According to r2SCAN+rVV10, the short-circuited Mo(110)/Pca2_1-HfO₂(001)/Mo(110) heterostructure (8 cation planes thick, bcc Mo strained to fit the film, abrupt single-domain model, polarization counted from cubic fluorite, with 1/2 O added and 1/2 H added for each outermost cation at its top interface, polarized toward the top interface) (remark: not checked against measurements) has a change in conduction band offset at the top electrode relative to the stoichiometric interface of -0.65 eV.